tetragonal ordered Zr0.2Ti0.8Fe [P4/mmm, No. 123] | EAM (force field) (remark: without LO-TO splitting) | ω_max(Γ): 265 cm-1
orthorhombic intermetallic MgSc6Cu5 [Cmmm, No. 65] | MACE-MPA-0 (machine-learned potential) (remark: without LO-TO splitting) | ω_max(Γ): 251 cm-1
hexagonal intermetallic Ca2Ag [P-62m, No. 189] | PBEsol (remark: without LO-TO splitting) | ω_max(Γ): 205 cm-1
rhombohedral Mg4PtSi2 (magnesium platinum silicide) [R-3m, No. 166] | PET-MAD-S 1.6 (machine-learned potential) (remark: without LO-TO splitting) | ω_max(Γ): 378 cm-1
CaNiAsN [P4/nmm] | PBEsol (remark: without LO-TO splitting) | ω_max(Γ): 780 cm-1
trigonal In2Ga2N3As [P3m1, No. 156] | SevenNet-0 (machine-learned potential) (remark: without LO-TO splitting) | ω_max(Γ): 549 cm-1
orthorhombic intermetallic TiNb5Mo6 [Immm, No. 71] | PET-MAD-S 1.6 (machine-learned potential) (remark: without LO-TO splitting) | ω_max(Γ): 239 cm-1
tetragonal intermetallic Ca5PdAu4 [P4/mmm, No. 123] | PET-OMAD-S (machine-learned potential) (remark: without LO-TO splitting) | ω_max(Γ): 223 cm-1
LaCu2SnSb [P4/nmm] | MACE-MPA-0 (machine-learned potential) (remark: without LO-TO splitting) | ω_max(Γ): 208 cm-1
CaAsP2 [P-1] | PBEsol (remark: without LO-TO splitting) | ω_max(Γ): 433 cm-1
orthorhombic AuInTe2 (gold indium telluride) [Pccm, No. 49] | PBEsol+D4 (remark: doubtful: it relaxed to a cell whose proportions differ from the given one's by over 8%; without LO-TO splitting) | ω_max(Γ): 199 cm-1
RbLi2F3 [Immm] | SevenNet-l3i5 (machine-learned potential) (remark: without LO-TO splitting) | ω_max(Γ): 431 cm-1
orthorhombic BaSrCdPBi [Cmc21, No. 36] | PBEsol (remark: without LO-TO splitting) | ω_max(Γ): 240 cm-1
hexagonal Ta2RuN3 (tantalum ruthenium nitride) [P-62m, No. 189] | PBEsol (remark: without LO-TO splitting) | ω_max(Γ): 743 cm-1
rhombohedral BaCoF6 (barium cobalt fluoride) [R-3m, No. 166] | PBEsol (remark: doubtful; without LO-TO splitting) | ω_max(Γ): 606 cm-1
hexagonal ZrNi3Ge2 (zirconium nickel germanide) [P63/mmc, No. 194] | PBEsol (remark: without LO-TO splitting) | ω_max(Γ): 313 cm-1
hexagonal intermetallic Co5Cu [P-6m2, No. 187] | MEAM (force field) (remark: without LO-TO splitting) | ω_max(Γ): 267 cm-1
Cd4HgS4Te [Cm] | PET-MAD-S 1.6 (machine-learned potential) (remark: without LO-TO splitting) | ω_max(Γ): 289 cm-1
tetragonal intermetallic Fe4Pt4Ni [I4/mmm, No. 139] | MACE-MPA-0 (machine-learned potential) (remark: without LO-TO splitting) | ω_max(Γ): 213 cm-1
Sc6ZnAl5 [Cmmm] | PBEsol (remark: without LO-TO splitting) | ω_max(Γ): 335 cm-1
tetragonal intermetallic MgCu2Zn4 [I4/mmm, No. 139] | PET-OMat-S (machine-learned potential) (remark: without LO-TO splitting) | ω_max(Γ): 255 cm-1
Ti2NbPt3 [Imma] | PBEsol (remark: without LO-TO splitting) | ω_max(Γ): 296 cm-1
PdCuZnAl [P4mm] | MACE-MPA-0 (machine-learned potential) (remark: without LO-TO splitting) | ω_max(Γ): 278 cm-1
trigonal intermetallic CoPt [P-3m1, No. 164] | MACE-MPA-0 (machine-learned potential) (remark: without LO-TO splitting) | ω_max(Γ): 270 cm-1